Simulation summary

triclinic Cs₂Ga₂O(AsO₄)₂ [P1̄, No. 2]
functional: r2SCAN meta-GGA
mean atomic volume: 18.2 A^3/atom

tetragonal NiZnAl₄ [P4/nbm, No. 125]
functional: r2SCAN meta-GGA
mean atomic volume: 14.6 A^3/atom

tetragonal Hf₂IrCuSn₂ [P4̄m2, No. 115]
functional: r2SCAN meta-GGA
mean atomic volume: 20.4 A^3/atom

HfReSi [P-62m]
functional: r2SCAN meta-GGA
mean atomic volume: 15.6 A^3/atom

tetragonal Li₅In₁₀As [P4/mmm, No. 123]
functional: r2SCAN+rVV10
mean atomic volume: 21.6 A^3/atom

monoclinic ZnSb₂ [C2/c, No. 15]
functional: r2SCAN meta-GGA
mean atomic volume: 30.4 A^3/atom

GdLu3O6 [Pm]
functional: r2SCAN meta-GGA
mean atomic volume: 13.3 A^3/atom

cubic Mg₄Pd₃Cu [Im3̄m, No. 229]
functional: r2SCAN meta-GGA
mean atomic volume: 15.7 A^3/atom